Calculated properties

When RbAuSeS (space group Pmc21) is calculated with DFT-LDA, the excess enthalpy over a mechanical mixture of P4/mbm RbAuS2 and P4/mbm RbAuSe2 is 1.914 meV/atom.